First-principles data

We ran r²SCAN+rVV10 on Zr2TaNbN4 (Pmm2) (+2% biaxial strain in the (001) plane) and found that its average DOS within approximately ±0.2 eV of the Fermi level is 0.320 states/eV per atom.